Simulation summary

Q: What does HSE give for C6In3LuN12 [R3, #146]?
A: The longitudinal sound velocity v_l (polycrystalline) is 5.610 km s⁻¹, the S-wave velocity of the polycrystalline material is 2.785 km s⁻¹ and the θ_D from the mean sound velocity is 381.8 K.

Q: What does GW (G₀W₀@r2SCAN) give for MgO3Sn [P21/m, #11]?
A: The theoretical minimum direct energy gap is 4.067 eV.

Task: estimate the SCAN+rVV10 result for LaN [P63/mmc, #194].
Answer: formation energy per atom -1.6 eV per atom
In experiments on LaN (rock salt, Fm-3m), the formation enthalpy is -1.57 eV/atom.

Task: estimate the GGA-PBEsol result for BrF4I3Rb4 [Amm2, #38] (uniaxial strain ε = +1.5% along [001]).
Answer: wavenumber of the lowest-lying optical phonon at the Brillouin zone centre (negative if imaginary) 29.24 1/cm, direction-averaged optical dielectric constant 3.033 and long-wavelength refractive index n_∞ averaged over polarisation directions 1.742

Q: What does GGA-PBEsol give for Li2O3Sn [Cmmm, #65] (uniaxial ε_[100] = +2.4%, ε_⊥ = 0)?
A: The wavenumber of the lowest-lying optical phonon at the Brillouin zone centre (negative if imaginary) is 218.1 1/cm.

Q: What does GGA-PBEsol give for AgAlTe3Zn [P1, #1]?
A: The volume per atom is 29 A^3/atom.

Task: estimate the PBEsol+DMFT result for GeMnRb2S4 [I-42m, #121] (at the lattice parameters of Rb2MnSnS4).
Answer: largest long-lived d-shell local moment in the paramagnetic state 4.817 μB and instantaneous d-shell moment (maximum over sites) 4.836 μB

Q: What does WC give for CsCl-type CoHf?
A: The magnetization M is 0.4 μ_B/atom.